Computed values

compound & space group & case & functional & remark & low-frequency dielectric constant & experiment \\
\hline
RbPtO6Cl & P312 & +0.5% uniaxial strain along [0001] & GGA-PBEsol & - & 9 & - \\
RbNaTl2BrCl3 & Pm & - & GGA-PBEsol & - & 12 & - \\
ordered Cs0.2Rb0.8Cl & Immm & - & r²SCAN & - & 5 & - \\
YInN2 & P3m1 & - & GGA-PBEsol & doubtful & 14 & - \\
AgAuBi2O4 & C2/m & - & r²SCAN & - & 23 & - \\
Ag2Al2S2TeSe & P1 & - & GGA-PBEsol & doubtful & 10 & - \\
Ag2AlGaS4 & I-4 & - & GGA-PBEsol & - & 9 & - \\
Cs3K3BrCl2I3 & Cm & - & GGA-PBEsol & - & 6 & - \\
baddeleyite-type TaNO & - & - & r²SCAN & - & 25 & - \\
CaSnS3 & Pnma & - & r²SCAN & doubtful & 29 & - \\
RbBe2F5 & C2 & - & r²SCAN & - & 5 & - \\
GaPS2TeSe & P1 & on the lattice of AlPS2TeSe & r²SCAN & - & 9 & - \\
MgSnO3 & P21/m & - & GGA-PBEsol & - & 8 & MgSnO3 (phase not stated): static permittivity 33 (ceramic, 293 K, at 1 MHz) \\
Rb2NaAlF6 & P-3m1 & - & GGA-PBEsol & - & 5 & - \\
BaAsH & R3m & - & GGA-PBEsol & doubtful & 16 & - \\
AlGaV2O8 & Cm & - & r²SCAN & - & 26 & - \\
Be2Zn2Se3Te & R3m & - & GGA-PBEsol & doubtful & 10 & - \\
ZnAl2SeTe3 & P1 & -2.25% uniaxial strain along [001] & r²SCAN & - & 9 & - \\
RbNaCdTe2 & I-4m2 & - & r²SCAN+D3(BJ) & - & 11 & - \\
Mg3Zn4S7 & R3m & - & GGA-PBEsol & - & 8 & - \\
SnSe2 & I-42d & - & GGA-PBEsol & doubtful & 16 & SnSe2 (P-3m1): static permittivity 10 (along c, infrared reflectivity) \\
BaLaScHfO6 & R3 & - & r²SCAN+D3(BJ) & - & 17 & - \\
Ba2CaZn3O3S3 & R3 & - & r²SCAN+D3(BJ)-ATM & - & 11 & - \\
K3Tl2InI6 & Cm & - & GGA-PBEsol & - & 10 & - \\